tetragonal Ta₂Ge in I4/mcm by r²SCAN+rVV10 → density 14.49 g/cm³, cohesive energy 7.27 eV/atom, states at Fermi level 0.58 per eV per atom
tetragonal TlInSe2 in I4/mcm by r²SCAN+rVV10 → density 7.11 g/cm³, energy above competing phases -41 meV/atom, cohesive energy 3.27 eV/atom; vs measured: density 7.18 g/cm³ (tetragonal, single crystal, 293 K)
orthorhombic ScRhSn in Pnma by PBE → density 7.49 g/cm³, energy above competing phases 63 meV/atom, cohesive energy 5.12 eV/atom, states at Fermi level 0.36 per eV per atom
rhombohedral MgIn₂Se₄ in R3̄m by r2SCAN → density 4.84 g/cm³, energy above competing phases -16 meV/atom, cohesive energy 3.31 eV/atom
orthorhombic Na₂FeInO₄ in Pmm2 by r2SCAN → density 4.05 g/cm³, energy above competing phases 156 meV/atom, cohesive energy 4.26 eV/atom
orthorhombic Pd₂PtCdPb₂ in Cmmm, NSP calculation by r2SCAN → density 11.93 g/cm³, cohesive energy 3.70 eV/atom, states at Fermi level 0.45 per eV per atom
Nb4NiSi in I422 by r2SCAN → density 7.95 g/cm³, cohesive energy 6.28 eV/atom, states at Fermi level 0.825 per eV per atom
tetragonal PrPO₄ in I4₁/a, NSP calculation by r²SCAN+rVV10 → density 5.47 g/cm³
cubic LaPtSb in F4̄3m by r2SCAN → density 9.46 g/cm³, energy above competing phases 43 meV/atom, cohesive energy 5.35 eV/atom
tetragonal Rb₄Ba₅W₇O₂₈ in P4̄ by r2SCAN → density 5.70 g/cm³, energy above competing phases 41 meV/atom, cohesive energy 6.05 eV/atom
tetragonal SrCaCu₂Sb₄ in P4mm by r²SCAN+rVV10 → density 6.23 g/cm³, energy above competing phases 31 meV/atom, cohesive energy 3.53 eV/atom, states at Fermi level 0.43 per eV per atom
cubic Li₃Pd in Fm3̄m by r2SCAN → density 3.65 g/cm³, energy above competing phases 4 meV/atom, cohesive energy 2.47 eV/atom, states at Fermi level 0.25 per eV per atom
Ba3Ag2Ge2Te in R-3m by PBEsol → density 6.06 g/cm³, states at Fermi level 0.83 per eV per atom
tetragonal Ta₅Mo₂Re in P4/mmm by PBE → density 15.60 g/cm³, energy above competing phases -15 meV/atom, cohesive energy 7.86 eV/atom, states at Fermi level 0.73 per eV per atom
KI in Fm-3m by r²SCAN+rVV10 → density 3.21 g/cm³, energy above competing phases -277 meV/atom, cohesive energy 2.88 eV/atom; vs measured: density 3.13 g/cm³ (cubic, specific gravity), cohesive energy 527 kJ/mol, or 2.73 eV per atom (heats of formation)
orthorhombic Ta₃O₇F in Pmmn by r²SCAN+rVV10 → density 8.48 g/cm³, cohesive energy 7.37 eV/atom